First-principles data

Formula, Case, Functional, Remark, Result
bare Cu(111) surface, "reaction Ru(PhEt)(Et-chd) → Ru(Et-chd)* + PhEt* (Ru(PhEt)(Et-chd) = (1-ethyl-1,4-cyclohexadiene)(ethylbenzene)ruthenium) at a full inhibitor layer of 3-hexyne (bound by hexyne → C6H9* + ½ H2; 2.7 per nm²), less one molecule per cell,, lateral cell area 1.48 nm², under 10 Pa of gas", transition-state theory on rev-vdW-DF2//r²SCAN+rVV10, "not checked against measurements; a by-product's leaving isn't counted; from a constrained structure, not a true saddle; the inhibitors move aside, over an unknown barrier; the product can fall back, so it assumes a further step that takes 1 s; with estimated vibrations", "log10 of the net rate per site in s⁻¹, ignoring competing reactions (150 °C) -12.7; log10 of the net rate per site in s⁻¹, ignoring competing reactions (250 °C) -12.6; log10 of the net rate per site in s⁻¹, ignoring competing reactions (350 °C) -12.5"
amorphous HfO2 with 6.7 OH per 100 Å² of surface, "reaction [C6H5N]H* + Y(MeCp)3 → [C6H5N]Y(MeCp)2* + MeCpH (Y(MeCp)3 = tris(methylcyclopentadienyl)yttrium) at a full inhibitor layer of aniline (bound by aniline + OH* → C6H6N* + H2O; 4.2 per nm²), less one molecule per cell,, lateral cell area 1.19 nm², under 10 Pa of gas", transition-state theory on rev-vdW-DF2//r²SCAN+rVV10, not checked against measurements; an unconfirmed saddle; one patch of a glass that a learned potential made; the separated products may be too high; with estimated vibrations, "log10 of the net rate per site in s⁻¹, ignoring competing reactions (150 °C) -20.5; log10 of the net rate per site in s⁻¹, ignoring competing reactions (250 °C) -17.2; log10 of the net rate per site in s⁻¹, ignoring competing reactions (350 °C) -15.0"
bare Ru(0001), "reaction Hf(NMe2)4 → C8H23HfN4* + H* (by C-H scission; Hf(NMe2)4 = tetrakis(dimethylamido)hafnium) at a full inhibitor layer of butyltrihydroxysilane (bound by Si(nBu)(OH)3 → SiC4H11O3* + ½ H2; 5.1 per nm²), less one molecule per cell,, 1.57 nm² cell, gas at 10 Pa", transition-state theory on r²SCAN+rVV10, "not checked against measurements; from a constrained structure, not a true saddle; the final products' energy is unknown; the reference layer relaxed to a lower form; with estimated vibrations", "log10 of the net rate per site in s⁻¹, ignoring competing reactions (150 °C) -24.7; log10 of the net rate per site in s⁻¹, ignoring competing reactions (250 °C) -21.3; log10 of the net rate per site in s⁻¹, ignoring competing reactions (350 °C) -18.9"
bare W(110), "reaction [C4H9S]* + HfCp2Cl2 → Cl* + [C4H9S]Hf(C5H5)2Cl (HfCp2Cl2 = dichlorobis(cyclopentadienyl)hafnium) at a full inhibitor layer of butanethiol (bound by BuSH → C4H9S* + ½ H2; 6.1 per nm²), less one molecule per cell,, 1.48 nm² cell, gas at 10 Pa", transition-state theory on r²SCAN+rVV10, "not checked against measurements; from a constrained structure, not a true saddle; the final products' energy is unknown; the reference layer relaxed to a lower form; with estimated vibrations", "log10 of the net rate per site in s⁻¹, ignoring competing reactions (150 °C) -53.3; log10 of the net rate per site in s⁻¹, ignoring competing reactions (250 °C) -43.5; log10 of the net rate per site in s⁻¹, ignoring competing reactions (350 °C) -36.8"
"methyl-terminated amorphous SiO2 with residual OH (2.8 Si-CH3 and 1.4 OH per nm²), a model of SiOCH", "reaction C4H11O3Si* + H2 → Si(nBu)(OH)3 + H* at a full inhibitor layer of butyltrihydroxysilane (bound by Si(nBu)(OH)3 → SiC4H11O3* + H*; 2.8 per nm²), lateral cell area 1.45 nm², under 10 Pa of gas", transition-state theory on optB88-vdW//r²SCAN+rVV10, r2SCAN+rVV10 missed its lab check on layers' densities and losses; one patch of a glass that a learned potential made; the slab may have a lower form, "log10 of the net rate per site in s⁻¹, ignoring competing reactions (150 °C) -28.0; log10 of the net rate per site in s⁻¹, ignoring competing reactions (250 °C) -22.2; log10 of the net rate per site in s⁻¹, ignoring competing reactions (350 °C) -18.2; log10 of the net rate per site in s⁻¹, ignoring competing reactions (450 °C) -15.3"
"TiN(111), with a full layer of O in the places of the next N, and H on one O in three, carrying the product of O-H* + Ru(dmbd)(CO)3 → O-Ru(CO)3(dmbd·H)*", "reaction Ru(CO)3(dmbd·H)* + H2 → RuH(CO)3(dmbd·H)* + H* (with that H on an atom that held the fragment), 0.93 nm² cell, gas at 10 Pa", transition-state theory on r²SCAN+rVV10, "not checked against measurements; includes a rearrangement of the surface; the product can fall back, so it assumes a further step that takes 1 s; with estimated vibrations", "log10 of the net rate per site in s⁻¹, ignoring competing reactions (150 °C) -6.2; log10 of the net rate per site in s⁻¹, ignoring competing reactions (250 °C) -7.0; log10 of the net rate per site in s⁻¹, ignoring competing reactions (350 °C) -7.6; log10 of the net rate per site in s⁻¹, ignoring competing reactions (450 °C) -8.0"